With mBEEF, we obtain for AlNiCaSi₂ (space group I-4m2, No. 119) a ΔH_f of -0.49 eV atom⁻¹.
With DFT (PBEsol), we obtain for CuLuOS (space group Cmme, No. 67) a ΔH_f of -1.99 eV atom⁻¹.